DFT results

Crystal; Space group; Case; Functional; Remark; Specific surface energy [J/m2]
B2 CoTi(110) surface; Pm-3m, no. 221; 8.4 Å thin film; r2SCAN; doubtful: it includes the strain energy of another functional's geometry; 2.24
tetragonal PdNiGe(100) surface; P4/nmm, no. 129; 5.5 Å thin film; RPBE; doubtful: it includes the strain energy of another functional's geometry; 1.38
L12 PtNi3; Pm-3m; (111) surface, 4.2 Å film; LDA; doubtful: it includes the strain energy of another functional's geometry; 2.67
GaAl2As2P; P3m1; (11-20) surface, 5.9 Å film; PBEsol+D3(BJ); doubtful: it includes the strain energy of another functional's geometry; 1.13